Computed values

Calculations on NaRuO3 in P21/c with DFT-PBEsol yield a volume of 17.5 Å³ per atom.

Calculations on trigonal F6MoPb in P312 (ε_[0001] = -3%, uniaxial) with DFT-r2SCAN yield a net moment of 0.25 μB per atom.

With MS0, we obtain for trigonal BaPtS6Te in P312 a calculated band gap of 0.92 eV.

With BLYP, we obtain for rhombohedral O2SnV in R-3m a net moment of 0.46 μB per atom.

With DFT-PBEsol, we obtain for tetragonal SSeTe2Zn4 in I-4 a hole mass (harmonic mean over directions) of 0.251 m_e.

With DFT-r2SCAN, we obtain for orthorhombic GeSc2Se in Cmcm a volume of 19.8 Å³ per atom.

Calculations on RbCd4Bi3 in P4/mmm with DFT-HSE06 (remark: doubtful) yield a density of states within about 0.2 eV of the Fermi level of 0.095 states/eV per atom.

Calculations on monoclinic ordered InP0.5As0.5 in Pm with DFT-r2SCAN yield a hole mass (harmonic mean over directions) of 0.100 m_e.

Calculations on PuAl3 in Pm-3m with r2SCAN+SOC yield a net moment of 0.00 μB per atom.

Calculations on NiAs-type AlAs in P63/mmc (+1% uniaxial strain along [0001]) with LDA+SOC yield a density of states within about 0.2 eV of the Fermi level of 0.215 states/eV per atom and a mean Fermi velocity of 6.380 10⁵ m/s.

Calculations on MoPd8 in I4/mmm with DFT-HSE06 (remark: doubtful: the average over energy may be far from the value at the Fermi level itself, and can even change the other way) yield a density of states within about 0.2 eV of the Fermi level of 0.466 states/eV per atom.

With DFT-r2SCAN, we obtain for trigonal H9Li2MgNi3 in P-3m1 (-1.5% (0001) biaxial strain) a lattice constant a of 4.525 Å, a lattice constant c of 5.690 Å, a density of 3.677 g/cm³, a mean distance to the nearest neighbour of 1.734 Å, a shortest distance from Li to its first shell of neighbours of 2.205 Å and a longest distance from Li to its first shell of neighbours of 2.398 Å.